Computed values

HSE06 on r2SCAN geometries gives an In atom (bonded to 6 O at 2.15 to 2.27 Å) in a-InGaZnO₄ (cooling rate 270 K/ps) (defect-free, melt-quenched sample 4) (remark: such values missed their lab check, which had only other elements; a learned potential made the glass) a quadrupole coupling C_Q of ¹¹⁵In of 163 MHz.
r2SCAN on r2SCAN+rVV10 geometries predicts that a surface O atom (bonded to Si, and to Hf of the adsorbate; 0.3 Å below the adsorbate-free surface's top heavy atom) beside the adsorbed product of the step O-Hf(C5H5)(NMe2)2* + MeOH → O-Hf(C5H5)(NMe2)(OMe)* + HNMe2 (earlier: HfCp(NMe2)3 binds at O-H and loses NMe2 as HNMe2) on α-cristobalite SiO₂(101) surface with 4.9 single silanol groups per nm² (adsorbed at an areal density of 0.61/nm²) (remark: the product may have lower forms) has a Bader charge of O (ground state) of -1.48 e and a Bader charge of O (with the core hole, counting its charge) of -0.84 e.